First-principles data

Task: estimate the DFT (r2SCAN) result for CaBa₂Te₃ (P3̄m1).
Answer: hole mass (harmonic mean over directions) 0.433 m_e